[RPBE] near-interface Si dangling bond with three O back-bonds at SiO2/Si-strained Si0.75Ge0.25(110), 4.3 Å into the amorphous SiO2 from interface 2, total charge 0, reaction: Si• + NH3 → Si-NH2 + H (remark: one path at one site in one model; the bonds that change differ from those named; an end point may not be fully relaxed; the products have a lower arrangement; not checked against measurements): energy change from the isolated neutral dangling bond and gaseous NH3 to the final state = 0.80 eV
[RPBE] a Si dangling bond (backed by three O) near the interface of SiO2 on Si(001) (model 3), 3.6 Å into the amorphous SiO2 from interface 2, total charge 0, reaction: Si• + NH3 → Si-NH2 + H (remark: one path at one site in one model; the bonds that change differ from those named; the products have a lower arrangement; not checked against measurements): energy change from the isolated neutral dangling bond and gaseous NH3 to the final state = 0.43 eV